Simulation summary

ordered Ba$_{0.5}$Sr$_{0.5}$ZrO$_{3}$ in Imm2, -3% biaxial strain parallel to (010) by PBEsol → cell parameter a 5.684 Å, unit cell dimension b 8.402 Å, c 5.698 Å, crystallographic density D$_{x}$ 6.143 g/cc, average nearest-neighbor distance 2.151 Å, d$_{min}$(Ba–first shell) 2.589 Å
HfSSe in P3m1, biaxially strained by +1% in the (0001) plane, cell otherwise fixed by PBE+D3(BJ) → computed direct band gap 1.601 eV
CsS$_{2}$O$_{6}$ in Fd$\bar{3}$m by PBE+D3 → electronic DOS in a window of about ±0.4 eV centered on the Fermi energy 0.056 states/eV per atom
CuPt-ordered InAlP2 in R3m, -3.6% biaxial strain in the (0001) plane by PW91 → hole conductivity effective mass (directional harmonic mean) 0.280 m₀